Compound	Space group	System	Method	Result
cubic NiAl	Pm-3m	shear plane (112), shear direction [11-1], remaining stresses zero	DFT-r2SCAN	lowest phonon frequency at 10.5% shear strain (small-supercell wavevectors, translational modes excluded, negative if imaginary) 1.92 THz
cubic AlAs	F-43m	shear plane (111), shear direction [-1-12], remaining stresses zero	DFT-r2SCAN	lowest phonon frequency at 21% shear strain (small-supercell wavevectors, translational modes excluded, negative if imaginary) 2.09 THz; lowest phonon frequency at 28% shear strain (small-supercell wavevectors, translational modes excluded, negative if imaginary) 1.34 THz
hexagonal NbSi2	P6222	C40 structure, (0001)[01-10] shear, all other stress components relaxed	DFT-r2SCAN	lowest Γ-point optical mode frequency at a shear strain of 19.7% (imaginary frequencies given as negative) 2.88 THz
CdTe	F-43m	in tension along [221], other stresses relaxed	DFT-r2SCAN	minimum phonon frequency over q-points commensurate with a small supercell at a tensile strain of 17.5% (excluding acoustic modes at Γ, imaginary given as negative) 0.69 THz